Calculated properties

Cs3Hg6Sn4F23 (space group C2/m) / r2SCAN meta-GGA / net magnetization 0.00 μB/atom
octalithium silicate (Li8SiO6) (space group Cm, #8) / HSE06 hybrid DFT / net magnetization 0.00 μB/atom
Pd-Tl compound PdTl2 (space group I4/mcm, #140) / r2SCAN+rVV10 / net magnetization 0.00 μB/atom
2H-YCuO2 / r2SCAN+rVV10 / net magnetization 0.00 μB/atom
ZnAl2GeN4 (space group Pmn2_1, #31) / r2SCAN+rVV10 / net magnetization 0.00 μB/atom
Na-Ac-Pd compound NaAcPd4 (space group F-43m, #216) / r2SCAN meta-GGA / net magnetization 0.00 μB/atom
tin tantalum sulfide (Sn3TaS2) (space group R3m, #160) / optB86b-vdW / net magnetization 0.00 μB/atom
Ho-Ag-Ga compound HoAg2Ga (space group F-43m, #216) / r2SCAN meta-GGA (remark: 4f moments left out) / net magnetization 0.00 μB/atom
Ba-Pt-Bi compound BaPt2Bi2 (space group I4/mmm, #139) / DFT (PBEsol) / net magnetization 0.00 μB/atom
Li-Mg-Pt-Au compound Li3MgPtAu3 (space group R-3m, #166) / r2SCAN meta-GGA / net magnetization 0.00 μB/atom
ZrTiO4 (space group Pca21) / DFT-LDA / net magnetization 0.00 μB/atom
lanthanum carbide (LaC) (space group I4/mmm, #139) / r2SCAN meta-GGA / net magnetization 0.48 μB/atom
Ca-Sn compound CaSn (space group P4/mmm, #123) / DFT (PBEsol) / net magnetization 0.00 μB/atom
La6PbBi (space group Fm-3m) / r2SCAN meta-GGA / net magnetization 0.00 μB/atom
Cs2PdCl2F3 (space group P4/mmm) / r2SCAN meta-GGA / net magnetization 0.00 μB/atom
NaSb(PO4)2 (space group R-3) / r2SCAN meta-GGA / net magnetization 0.00 μB/atom
LiYS2 (space group R-3m) / r2SCAN+rVV10 / net magnetization 0.00 μB/atom
lithium palladium phosphide (Li2PdP2) (space group I4_1/amd, #141) / DFT (PBEsol) / net magnetization 0.00 μB/atom
Ca3BC2H (space group P4/mmm) / r2SCAN meta-GGA / net magnetization 0.00 μB/atom
BaBiO2Cl (space group Cmcm, #63) / r2SCAN meta-GGA / net magnetization 0.00 μB/atom
rubidium potassium telluride (RbKTe2) (space group P6_3/mmc, #194) / r2SCAN+rVV10 / net magnetization 0.00 μB/atom
Cs2CeCl6 (space group P-3m1) / r2SCAN+rVV10 / net magnetization 0.00 μB/atom
BiTeI (space group P-3m1) / vdW-DF-cx / net magnetization 0.00 μB/atom
Hf-Pt-Al compound Hf6PtAl2 (space group P-62m, #189) / r2SCAN meta-GGA / net magnetization 0.00 μB/atom